Simulation summary

Crystal  Symmetry  Case  Functional  Remark  Result
NaGdCu$_{6}$O$_{8}$  Pm$\bar{3}$  -  r2SCAN+U  -  magnetization M 0.00 μB per atom
Ba$_{3}$WO$_{6}$  Fm$\bar{3}$m  -  G0W0 from r2SCAN  -  calculated G₀W₀ QP energy gap taken as input to the ionization rates 4.52 eV; hole energy at the onset of rapid impact ionization from G₀W₀ 9.7 eV; G0W0 quasiparticle lifetime of electrons 15 eV above the conduction band minimum 1.12 fs
ScTe  P6$_{3}$/mmc  -  r²SCAN  -  formation energy -1.32 eV per atom
BaH(OH)  P4/nmm  -  r²SCAN  -  compression modulus 47 GPa
Mg$_{2}$HgS$_{3}$  Cmc2$_{1}$  -  G0W0 with spin-orbit coupling  -  calculated VBM–CBM gap 3.56 eV
Zr3InH2  Ama2  -  r²SCAN  -  v$_{F}$ (rms) 3.05 10⁵ m/s; ħω_p,a 3.05 eV; b-axis plasma frequency 3.28 eV; plasma frequency along the c axis 3.32 eV
(201)-oriented NiPdTe surface  P4/nmm  no spin  r²SCAN  -  workfunction 4.69 eV
(01$\bar{1}$5)-oriented AuSiP surface  R3m  -  r2SCAN+rVV10  may be polar  specific surface energy 1.09 J/m2